Simulation summary

gasparite-(La) (lanthanum orthoarsenate) by r2SCAN → m*_h,b 2.0 m_0, effective hole mass along a direction 6° from the a axis 7.6 m_0, m_h at 6° to the (001) plane normal 8.1 m_0
Y6TeSe3S2 in C2/m, No. 12 by r2SCAN → partial DOS of Y 4d states at E_F per eV and Y atom 0.74, partial DOS of Te 5s states at E_F per eV and Te atom 0.005, partial DOS of Te 5p states at E_F per eV and Te atom 0.065, partial DOS of Se 4p states at E_F per eV and Se atom 0.077, partial DOS of S 3p states at E_F per eV and S atom 0.065
SnCo3Mg2 in P63/mmc, No. 194 by r2SCAN → minimum Co–Co interatomic distance 2.36 Å, Co–Sn nearest-neighbor distance 2.60 Å, Mg–Co nearest-neighbor distance 2.93 Å
Ca3Cs2Br8 in C2/m, No. 12 by r2SCAN+rVV10 → Ca–Br nearest-neighbor distance 2.86 Å, Cs–Br nearest-neighbor distance 3.52 Å
CdTl2RbCl5 in Immm, No. 71 by HSE06 → theoretical smallest direct band-gap energy E_g,dir 4.17 eV, theoretical SOC-corrected band gap 3.92 eV, theoretical SOC-corrected minimum direct gap 4.04 eV
ZnCo4Ge2 in R-3m, No. 166 by r2SCAN → cell volume per atom 12.2 Å^3/atom
Au3PtPd4 in I4/mmm, No. 139 by r2SCAN → free-carrier plasma energy without interband screening 5.65 eV, minimum principal-axis bare plasma energy ħω_p,min 5.34 eV, LSPR quality factor −ε′/ε″ (λ = 633 nm) 0.63, solar absorptance α_s (opaque) 30 %, T_lum (film thickness 10 nm) 25 %, hyperbolic spectral bandwidth Δ(ħω) 0.00 eV
K2U2SnSe6 in C2/m by HSE06 → theoretical band gap 1.84 eV
AlPdTh in P-62m, No. 189 by r2SCAN → 400–700 nm absorption cross section per volume of a sphere in water in the small-particle limit 16 μm²/μm³, 700–1350 nm absorption cross section per volume of a sphere in water in the small-particle limit 4.0 μm²/μm³
Zn4PtRhSi2 in P-6m2, No. 187 by r2SCAN → bulk elastic modulus 151 GPa
SnGaCu2Ba in P4/nmm, No. 129 by r2SCAN → density of states at the Fermi level 0.49 per eV per atom
Cu2PtFe in I4/mmm, No. 139 by r2SCAN → m(Fe) 3.27 Bohr magnetons, m(Pt) 0.28 Bohr magnetons, m(Cu) 0.07 Bohr magnetons
CdSe in Fm-3m by r2SCAN → mean Cd Bader volume 17.8 Å3, mean Se Bader volume 28.2 Å3
osmium oxytetrafluoride in P212121, No. 19 by HSE06 → theoretical smallest direct band-gap energy E_g,dir 2.51 eV, theoretical SOC-corrected band gap 2.55 eV, theoretical SOC-corrected minimum direct gap 2.55 eV
Ir2LaGeAs in P4/nmm, No. 129 by r2SCAN → G 68.8 GPa, Young's modulus E 181 GPa, transverse contraction ratio 0.31, crystallographic density D_x 11.9 g/cm3, bulk modulus under hydrostatic loading 162 GPa, universal anisotropic index 0.03
Mg3MnRh3 in R-3m by r2SCAN → EFG V_zz (Mg) 2.54 ×10²¹ V/m², asymmetry parameter of the electric field gradient at Mg 0.09, magnitude of the Mg quadrupole coupling constant 12.2 MHz, highest-frequency Mg NQR line 3.66 MHz, EFG V_zz (Mn) 6.31 ×10²¹ V/m², asymmetry parameter of the electric field gradient at Mn 0.11
PuAc2Ca3N6 in C2/m, No. 12 by r2SCAN → absolute local spin moment on Pu including SOC 2.17 Bohr magnetons
SnAu3Ba2Sb4 in P-4m2, No. 115 by r2SCAN+rVV10 → Au–Sb nearest-neighbor distance 2.74 Å, Sn–Sb nearest-neighbor distance 2.90 Å, Ba–Sb nearest-neighbor distance 3.65 Å
Pt4Ni4Mn in I4/mmm, No. 139 by r2SCAN → d(log moment)/d(log volume) 0.81, bulk modulus under hydrostatic loading 215 GPa
MnMgGe2O6 in C2/c, No. 15 by r2SCAN+U → m*_h,b 2.2 m_0, hole effective mass along [100] 4.7 m_0
ScY3C2Se2 in P3m1, No. 156 by r2SCAN → selenium 4p band centre (filled states only, valence band top at zero) -3.29 eV
CaCr2P2O8 in P-1, No. 2 by r2SCAN+U → second-order elastic constant C45 -7.7 GPa, second-order elastic constant C46 -3.7 GPa, second-order elastic constant C56 9.8 GPa
Pt12Rh3Co in P4/mmm, No. 123 by r2SCAN → partial DOS of Co 3d states at E_F per eV and Co atom 0.73, partial DOS of Rh 4d states at E_F per eV and Rh atom 1.78, partial DOS of Pt 5d states at E_F per eV and Pt atom 1.06
Ni7V3 in C2/m, No. 12 by r2SCAN → cell volume per atom 11.1 Å^3/atom